First-principles data

intermetallic VNi8 (space group I4/mmm) by PBEsol -> DOS within ~0.2 eV of EF 1.241 states/eV per atom, spin polarization near EF -30.11 %, largest atomic spin magnetic moment 0.225 μ_B
C8H6N2O2S4 (space group P-1) by HSE06+D3 -> longest N bond length in the first coordination shell 1.447 Å
intermetallic Fe5Zn (space group Cmmm) by HISS (remark: doubtful: it relaxed to a cell whose proportions differ from the given one's by over 8%) -> total magnetic moment per atom 2.5 Bohr magnetons per atom
intermetallic Co3Cu (space group P-6m2), biaxially strained by -1.6% in the (0001) plane by PET-OMat-S (machine-learned potential) -> total energy per atom referenced to zero strain 7.208 meV atom⁻¹, avg. in-plane stress (+ = tension) -6.670 GPa
intermetallic HfMnAg (space group I4mm) by MACE-MPA-0 (machine-learned potential) (remark: doubtful: it relaxed to a cell whose proportions differ from the given one's by over 8%) -> V/N 18 Å³ per atom
Pb2 S3 Te1 Zn2 (space group Amm2), pressurized to 1 GPa by vdW-DF-cx -> V/N 27 Å³ per atom
intermetallic Y2Li2In (space group P4/mbm) by HSE06 (remark: doubtful) -> DOS within ~0.2 eV of EF 0.749 states/eV per atom
In2AlGaS4 (indium aluminum gallium sulfide) (space group C2), ordered, space group C2, 33% unlike pairs by HSE06 (remark: doubtful: it includes the strain energy of another functional's geometry) -> E − E(C2 order, 100% unlike pairs) -1.063 meV atom⁻¹
intermetallic NiCu10Al3 (space group P3m1) by PBEsol -> DOS within ~0.4 eV of EF 0.410 states/eV per atom
Al2 In3 N2 Sb3 (space group R3m) by PBEsol -> formation energy from the elements 0.1 eV per atom
In3BN2P2 (space group P3m1) by HSE06 (remark: doubtful: it includes the strain energy of another functional's geometry) -> formation energy from the elements 0.0 eV per atom
WMoCr2C2 (tungsten molybdenum chromium carbide) (space group Pm) by HSE03 -> V/N 11 Å³ per atom
intermetallic TaVCo2 (space group P2_1/m), pressurized to 8 GPa by r²SCAN -> a-axis lattice constant 4.787 Å, b 3.822 Å, unit-cell parameter c 5.770 Å, D_calc 11.57 g/cm^3, mean nearest-neighbor separation 2.394 Å, shortest Ta–X distance (X in the first shell) 2.465 Å
BaSrPt2O6 (barium strontium platinum oxide) (space group P3m1) by mBEEF -> V/N 15 Å³ per atom
As3 Mo1 P1 Re1 (space group Cm) by r²SCAN -> V/N 16 Å³ per atom
intermetallic FeNi2Au (space group R-3m) by EAM (force field) -> V/N 13 Å³ per atom